Calculated properties

rev-vdW-DF2 gives Pd in place of one Rh atom 4.3 Å below the Rh(111) surface a height of Pd relative to the top atomic plane of the clean surface of -4.34 Å, a deviation of the palladium atom from the regular lattice position of 0.00 Å, a d<sub>min</sub>(Pd–Rh) of 2.71 Å, an atoms-in-molecules (AIM) charge of palladium of -0.09 e and a largest shift in a host atom's position of 0.03 Å.